Computed values

| formula | symmetry | case | theory | remark | m$_{h}$* (harmonic average over directions) [m₀] |
|---|---|---|---|---|---|
| AlSc$_{2}$InN$_{4}$ | P$\bar{4}$m2 | -0.75% biaxial strain parallel to (001) | AM05 | doubtful | 1.056 |
| TiCu$_{2}$SrSe$_{4}$ | Ama2 | - | DFT-PBE | - | 0.685 |
| Ag$_{3}$LiO$_{2}$ | Ibam | strained +2.25% in shear between [010] and [001] | DFT-PBE | - | 0.515 |
| La2ZnTiO6 | R-3 | - | DFT-PBEsol | doubtful | 0.959 |
| aluminum nitride (AlN) | - | - | GLLB-SC | - | 0.758 |
| AgLa$_{4}$LiO$_{8}$ | Cmmm | - | DFT (LDA) | - | 1.310 |
| Bi$_{2}$Co$_{2}$NbSc | R3m | - | DFT-PBEsol | doubtful | 1.017 |
| ordered AlP$_{0.75}$Sb$_{0.25}$ | Amm2 | - | WC | - | 0.255 |